formula, space group, case, functional, remark, ionization potential [eV], expt.
Sc2BiSbSe4Te2, #8, "ultrathin sheet, 1-layer", LAK, doubtful, 4.55, -
arsenic selenide (As2Se3), #166, "ultrathin sheet, 1-layer", r2SCAN+rVV10, -, 5.48, -
ordered In0.5Ga0.5S, #31, "(100)-oriented surface, 5.7-Å-thick slab", DFT-r2SCAN, -, 5.72, -
Cd2ZnSeTe2, P3m1, "(11-20) surface, 8.8 Å film", HSE06@PBE, -, 5.83, -
PdPtF6, #148, "(11-20)-oriented surface, 10.5-Å-thick slab", DFT-PBE, -, 7.92, -
wurtzite gallium phosphide, #186, "(11-20)-oriented surface, 3.8-Å-thick slab", HSE06@PBE, -, 6.29, GaP (F-43m): ionisation energy = 6 eV (approximate)
corundum-type indium(III) oxide, #167, "(0001)-oriented surface, 7.4-Å-thick slab", DFT-r2SCAN, -, 6.73, In2O3 (Ia-3): ionisation energy = 8.15 eV
ilmenite-type LiNbO3, R-3, "(10-11) surface, 8.7 Å film", HSE06@PBE, -, 8.51, -
In2AlN3, #36, "(100)-oriented surface, 5.1-Å-thick slab", PW91, -, 4.68, -
germanium disulfide (GeS2), #137, "ultrathin sheet, 2 ML", HSE06@PBE, -, 6.34, -
LiGaAsI, #160, "(11-20)-oriented surface, 10.4-Å-thick slab", DFT-r2SCAN, -, 5.22, -
zinc-blende indium nitride, -, "(110)-oriented surface, 8.8-Å-thick slab", DFT-HSE06, -, 5.85, -
ordered Ga0.8Al0.2P, #44, "(100)-oriented surface, 7.8-Å-thick slab", DFT-PBEsol, -, 5.49, -
Al2GeSiO7, #8, "(010)-oriented surface, 7.8-Å-thick slab", DFT (LDA), -, 7.54, -
AlBN2, R3m, "(11-20) surface, 7.2 Å film", HSE03, -, 5.51, -
Bi2InSbS6, #8, "ultrathin sheet, 2 ML", PBE+D3, doubtful, 6.39, -